First-principles data

| Formula | Space group | Case | Functional | Result |
|---|---|---|---|---|
| Ca1 O6 Sc1 Sr1 Tc1 | F-43m, no. 216 | - | vdW-DF2 | DOS within ~0.2 eV of E_F 0.517 states/eV per atom |
| rutile VO2 | - | - | r2SCAN | DOS within ~0.2 eV of E_F 0.438 states/eV per atom; spin polarisation near the Fermi level 100 %; maximum atom-resolved spin moment 1.112 μ_B |
| Fe2 Ni3 | R-3m, no. 166 | - | PBE | DOS within ~0.2 eV of E_F 1.103 states/eV per atom; spin polarisation near the Fermi level -63.14 %; maximum atom-resolved spin moment 2.501 μ_B |
| PtPd3Si4 | Pm | +3.6% biaxial strain in the (010) plane | AM05 | DOS within ~0.2 eV of E_F 0.285 states/eV per atom |